We ran ωB97M-V/SMD//B3LYP-D4 on Ge–O bond cleavage in Ge(OH)3-OGe(OH)3 (a cluster model of GeO2) by HF2⁻ in aqueous solution (no further explicit waters, etchant at 1 mol/L, associative path) (remark: this method missed its lab check; the vibrations don't confirm a saddle; with so few waters the barrier may be far off) and found that its Gibbs energy barrier at 25 °C (largest rise from the reactants or any minimum reached first) is 32.9 kJ/mol and its log10 of the Eyring rate per bond in s⁻¹ (25 °C, 1 mol/L of etchant) is 7.0.

When the reaction O-Fe(acac)2* + H2O → O-Fe(OH)(acac)* + Hacac (co-reactant's ligand exchange; following O-H* + Fe(acac)3 → O-Fe(acac)2* + Hacac; the grafted Fe is bonded to one O of the surface) on α-cristobalite SiO2(101) with 4.9 single silanols per nm² (1.63 nm² cell) is calculated with transition-state theory on r2SCAN+rVV10 (remark: this method missed its lab check on barriers; a higher saddle may lie on the way; a lower path may exist; the products lie above the transition state), the log10 of the rate constant of crossing the barrier in s⁻¹ (from the adsorbed state, 300 °C) is 5.1 and the log10 of the rate constant of crossing the barrier in s⁻¹ (from the adsorbed state, 400 °C) is 6.2.

When an O atom (neighbours Ga at 1.89 Å (which has 4 O), Zn at 1.97 Å (3 O), Zn at 2.06 Å (4 O), Zn at 2.28 Å (5 O); 2.22 Å from the defect) at an O vacancy (charge +2; the missing O was bonded to 4 Zn; nearest metals Zn at 2.1 Å, Zn at 2.4 Å, Zn at 2.6 Å, Zn at 3.0 Å and Ga at 3.2 Å) in Ga-Zn-O in the amorphous phase (Ga:Zn at. ratio 1:5) is calculated with HSE06 on r2SCAN geometries (remark: such values missed their lab check; a learned potential made the glass; includes a lasting rearrangement of the glass), the quadrupole coupling C_Q of ¹⁷O is 2.80 MHz and the field-gradient asymmetry η is 0.32.

When the etch step (*Si)2SiI2 + HI(g) → (*Si)SiI3 + *SiH (HI breaking the Si-Si back bond; once the site has reacted with 1 HI) on Si(111), with one H on each top Si atom (1.15 nm² cell) is calculated with r2SCAN+rVV10, the zero-point correction to the adsorption energy before reaction is 0.02 eV.

When Ga-site Ru (Ru_Ga) in Ga7AlAs8 (space group F-43m) (alloy with ordered site occupancy, 4a crystallographic site with 4 adjacent arsenic atoms, 2.46 Å away on average) is calculated with DD-RSH-CAM (remark: unreliable, as a larger cell changes the relaxation energy greatly), the relaxation energy (electron capture at charge +1) is 0.17 eV and the mean phonon energy (electron capture at charge +1) is 23 meV.

When the H–H complex (H_i–H_i) in zinc-blende ZnS (space group F-43m) (charge 0, D2d symmetry, local vibrational mode: the 3rd highest of 4, mainly a rattling of the whole H2 molecule) is calculated with HSE06 at r2SCAN's lattice, the harmonic wavenumber (64-site cell, one k-point) is 654 cm-1.

We ran PBEsol on the solute Si on the (111) surface of Rh (space group Fm-3m) (unreconstructed, with the B step (close-packed, with a triangular microfacet), on the vicinal (332) surface with terraces 12.3 Å wide, one Si per 8.0 Å of step, with Si as an adatom on the terrace, in an fcc hollow) and found that its height above the unrelaxed terrace is 1.71 Å and its shortest Si-Rh distance is 2.31 Å.

We ran DD-RSH-CAM on interstitial Ag in tetragonal PbTiO3 (space group P4mm) and found that its distance from the Ag atom to its nearest neighbour, O (charge +3) is 1.94 Å and its distance from the Ag atom to its nearest neighbour, O (charge +1) is 2.32 Å.

We ran HSE06 on N on O's site near the interface of amorphous HfO2 on amorphous InGa3Zn2O8 (1.5 Å into the amorphous InGa3Zn2O8 from interface 1, at a site bonded to 2 Ga + 1 Hf) (remark: one site in one model; a metastable level; the glass itself may hold the carrier; a nearby site is lower; a lower state of another sort isn't counted; includes a wider rearrangement of the stack; not converged with the cell's size; an unsure charge correction; this method missed its lab check; includes rebonding) and found that its vertical level above valence band of amorphous InGa3Zn2O8 (charge +2 to +3) is 1.29 eV, its relaxation energy after the vertical transition (charge +2 to +3) is 1.49 eV and its mass-weighted displacement ΔQ between the charge states (+3/+2) is 24.0 amu^½ Å.

We ran r2SCAN+rVV10 on the reaction O-H* + ZnMe2 → O-ZnMe* + CH4 (first ligand exchange) on hydroxylated α-Al2O3(0001), with 15.3 bridging OH per nm² (1.37 nm² supercell) (remark: not checked against measurements) and found that its adsorption energy before reaction (negative if bound) is -0.77 eV, its reaction energy (from the separated reactants to the separated products) is -1.42 eV, its reaction energy (from the separated reactants to the adsorbed products, before desorption) is -1.58 eV and its desorption energy of the gaseous product is 0.16 eV.

When Al on Si's site next to Sc on Si's site in 4H-SiC (space group P63mc) (4H polytype, charge -1, spin 1/2, on the hexagonal site of Si and the quasi-cubic site of Si, about Cs symmetry, nucleus: Sc with 4 C at 2.09 to 2.17 Å, part of the defect, 2.14 Å from the atom with the most spin) is calculated with PBEsol on HSE06 geometries (remark: transition-metal guests' couplings missed their lab check), the isotropic ⁴⁵Sc hyperfine coupling a is 14.0 MHz and the axial ⁴⁵Sc hyperfine coupling b (A∥ = a + 2b) is 27.5 MHz.

When the aqueous half-reaction [TeOF3(OH)2]⁻ + 2 H⁺ + 2 e⁻ ⇌ [TeF3(OH)2]⁻ + H2O is calculated with ωB97M-V/SMD//B3LYP-D4 with 12 explicit outer waters (remark: the method's mean absolute error on like measurements is 0.19 V), the standard reduction potential vs SHE is 1.15 V.

We ran RPBE on r2SCAN geometries on W-site Na (Na_W) in W2C (space group P-31m) (Δμi ≤ 0 and vacancy E_f ≥ 0 as the only bounds on the rich limits, no limits from other compounds) (remark: not checked against measurements) and found that its solution energy (W-rich, Na from bulk Na) is 1.89 eV and its solution energy (C-rich, Na from bulk Na) is 1.84 eV.

When an As dangling bond (backed by two Ga and one As) with O in place of the As near the interface of Al2O3 on As-terminated GaAs(001) (depth 1.2 Å in GaAs from interface 2, between its lower As-terminated (001) face and Al2O3) is calculated with HSE06 (remark: one site in one model; a nearby site is lower; a lower state of another sort isn't counted; includes a wider rearrangement of the stack; this method missed its lab check), the transition level above valence band of GaAs (0/-1) is 0.47 eV.

We ran harmonic transition-state theory on rev-vdW-DF2 on the reaction Ru(C6H6)(tmm)* → Ru(tmm)* + C6H6* on Ru(0001) precovered with 7.5 CO per nm² (1.59 nm² cell, tmm: trimethylenemethane) (remark: this method missed its lab check on clean surfaces' barriers; DFT didn't follow the whole path; may be too fast, as any rise to the separated fragments isn't counted) and found that its log10 of the forward rate constant in s⁻¹ (200 °C) is 2.0, its log10 of the forward rate constant in s⁻¹ (300 °C) is 3.9 and its log10 of the forward rate constant in s⁻¹ (400 °C) is 5.2.

We ran LAK on r2SCAN geometries on a Ga atom (bonded to 4 O; 3.08 Å from the defect) at interstitial H (charge -1; as H on metal; nearest metals Zn at 1.7 Å, Zn at 1.7 Å, Ga at 2.6 Å, Ga at 3.1 Å and In at 3.3 Å) in amorphous In-Ga-Zn-O (In:Ga:Zn = 1:4:1) (remark: such values missed their lab check; a learned potential made the glass; usually not the lowest form at this charge) and found that its quadrupole coupling C_Q of ⁷¹Ga is 17.7 MHz.